DFT results

We ran DD-PBE0 on HSE06 geometries on O on N's site next to Zr on Al's site in wurtzite AlN (P63mc) (charge 0, spin 1, about Cs symmetry, nucleus: Al with 4 N at 1.85 to 1.90 Å, 3.33 Å from the atom with the most spin) (remark: the ground state is unsure; the isotropic part lacks core polarization) and found that its isotropic component of the aluminum-27 hyperfine interaction is 5.02 MHz and its axial part b of the aluminum-27 hyperfine interaction (A∥ = A_iso + 2b) is 0.35 MHz.